Computed values

According to HSE06 at r²SCAN's lattice, P on O's site in wurtzite ZnO (P63mc) (charge -1, C3v symmetry) has a mean distance from P to 4 Zn neighbours (for the defect's P) of 2.215 Å.